Computed values

Within rev-vdW-DF2, Hf(NEtMe)4 adsorbed on bare Ir(111) (molecularly adsorbed at 0.63 per nm²) is found to have a shortest bond from adsorbate Hf to surface Ir of 2.88 Å.